Computed values

With SOGGA11, we obtain for Ni2LaPN (space group #63) a volume of 14.1 Å³/atom.

Calculations on HgAg2GeS4 (space group #121) with PBEsol (remark: without LO-TO splitting) yield a highest zone-center phonon frequency of 363 cm-1.

With OFR2, we obtain for TiRhSn (space group P63/mmc) a volume of 16.5 Å³/atom.

Calculations on AlAu3Pd4 (space group #139) with HSE06 yield a formation energy of -0.46 eV/atom.